A neutral O vacancy defect (Vac_O) in IrOs₂O₆ [Pbcn, orthorhombic] (O-rich) was studied in r2SCAN, where its E_form equals 3.54 eV.
SrCa₂Ni₃Ir₃ [P2, monoclinic] was studied in r2SCAN, where its K0 equals 129 GPa.
Pd₂CdBi [P4/mmm, tetragonal] was studied in a learned potential, on a structure that the potential relaxed and DFT didn't, where its volume of the MLFF-optimized structure without DFT optimization equals 18.36 Å³/atom, its formation energy from a machine-learning potential on its own relaxed structure without DFT relaxation equals -0.338 eV/atom and its ΔE_MLIP vs. competing phases (MLIP-relaxed, not DFT-relaxed) equals 68 meV/atom.
HgSnBi₂ [Pmmn, orthorhombic] was studied in HSE06, where its calculated energy gap equals 0.00 eV.